Simulation summary

HfZrO4 (Pc), interstitial H next to interstitial H, polar orthorhombic phase, Hf and Zr in alternate (001) planes, charge 0, atom: Zr with 7 O at 2.07 to 2.37 Å and 2 H at 2.08 to 2.30 Å, 2.1 Å from the defect by PBEsol ΔSCF on r2SCAN geometries (remark: such values missed their lab check, which had only other elements) -> Zr 3d BE shift vs. pristine crystal 0.05 eV
baddeleyite (zirconia), aluminum–nitrogen defect pair (Al$_{Zr}$–N$_{O}$), charge +2, on the O site with 3 Zr at 2.05 to 2.16 Å, atom: Zr with 6 O at 2.03 to 2.25 Å and 1 N at 2.45 Å, 2.2 Å from the defect by r2SCAN ΔSCF (remark: such values missed their lab check, which had only other elements) -> Zr 3d BE shift vs. pristine crystal 0.28 eV, initial-state contribution to the Zr 3d core-level shift relative to the perfect crystal 0.38 eV, final-state contribution to the Zr 3d core-level shift relative to the perfect crystal -0.10 eV
orthorhombic Hf$_{0.5}$Zr$_{0.5}$O$_2$(100) film on an amorphous SiO$_2$ substrate, Zr atom (bonded to 7 O at 2.06 to 2.39 Å and 1 H at 2.15 Å; bonded to the added H; 6.1 Å into the orthorhombic Hf0.5Zr0.5O2 from the interface) at interstitial H (charge -1; 4.1 Å into the orthorhombic Hf0.5Zr0.5O2 from the interface) in a stack by r2SCAN ΔSCF on HSE06 geometries (remark: atoms' shifts narrowly missed their lab check; one small model of the interface; the alloy is an ordered stand-in) -> core-level Zr 3d binding-energy shift (relative to the mean line inside the orthorhombic Hf0.5Zr0.5O2 without the defect) -0.14 eV